Calculated properties

Calculations on BaNi7Co2O18 (space group C2/m) with r²SCAN+U+rVV10 yield a total magnetic moment per atom of 0.00 Bohr magnetons per atom.
With r²SCAN, we obtain for RbScCr2O8 (space group Pnma, No. 62) a total magnetic moment per atom of 0.00 Bohr magnetons per atom.
Calculations on Ta2WSb (space group P4/nmm, No. 129) with r²SCAN yield a total magnetic moment per atom of 0.00 Bohr magnetons per atom.
Calculations on W3Ni4Pt2 (space group P2_1/m, No. 11) with r²SCAN yield a total magnetic moment per atom of 0.00 Bohr magnetons per atom.
With r²SCAN+rVV10, we obtain for Ti15S28 (space group P-1) a total magnetic moment per atom of 0.00 Bohr magnetons per atom.
With r²SCAN, we obtain for Pd5Pb (space group C2/m) a total magnetic moment per atom of 0.00 Bohr magnetons per atom.
Calculations on Ti8C7 (space group P-1, No. 2) with r²SCAN yield a total magnetic moment per atom of 0.00 Bohr magnetons per atom.
Calculations on Ba3CaCu5Ag (space group P21/m) with r²SCAN yield a total magnetic moment per atom of 0.00 Bohr magnetons per atom.
With r²SCAN, we obtain for CoAlO3 (space group R32, No. 155) a total magnetic moment per atom of 0.00 Bohr magnetons per atom.
With HSE, we obtain for PbCu7W8O32 (space group C2) (remark: the magnetic order is undecided) a total magnetic moment per atom of 0.02 Bohr magnetons per atom.
Calculations on LiHTeO4 (space group Pc) with r²SCAN+D4 yield a total magnetic moment per atom of 0.00 Bohr magnetons per atom.
With r²SCAN, we obtain for Ni6PtSn (space group Fm-3m, No. 225) a total magnetic moment per atom of 0.46 Bohr magnetons per atom.
With r²SCAN+rVV10, we obtain for HgZn38PtTe40 (space group Pm, No. 6) (remark: the magnetic order is undecided) a total magnetic moment per atom of 0.00 Bohr magnetons per atom.
Calculations on layered perovskite K2SrTa2O7 with r²SCAN yield a total magnetic moment per atom of 0.00 Bohr magnetons per atom.
With r²SCAN, we obtain for ordered MgHf0.5Ti0.5N2 (space group I-4m2, No. 119) a total magnetic moment per atom of 0.00 Bohr magnetons per atom.
With r²SCAN, we obtain for HfCd (space group P4/nmm) a total magnetic moment per atom of 0.00 Bohr magnetons per atom.
With HSE, we obtain for Mg13Zn4O17 (space group I4/m, No. 87) a total magnetic moment per atom of 0.00 Bohr magnetons per atom.
With r²SCAN+rVV10, we obtain for RbCa2AsI2 (space group P-3m1) a total magnetic moment per atom of 0.00 Bohr magnetons per atom.
With r²SCAN, we obtain for AgTaTeO6 (space group P2/c, No. 13) a total magnetic moment per atom of 0.00 Bohr magnetons per atom.
Calculations on FeCoGa6 (space group Cmmm, No. 65) with GGA-PBEsol yield a total magnetic moment per atom of 0.07 Bohr magnetons per atom.
With HSE06+D3, we obtain for CdZn3(OH)Se3Cl (space group P2_1/m, No. 11) a total magnetic moment per atom of 0.00 Bohr magnetons per atom.
With r²SCAN, we obtain for PbMg15Te16 (space group P-4m2) a total magnetic moment per atom of 0.00 Bohr magnetons per atom.
Calculations on Cs2AgVSe2S2 (space group Fdd2, No. 43) with r²SCAN yield a total magnetic moment per atom of 0.00 Bohr magnetons per atom.
With r²SCAN, we obtain for chromatite (CaCrO4) a total magnetic moment per atom of 0.00 Bohr magnetons per atom.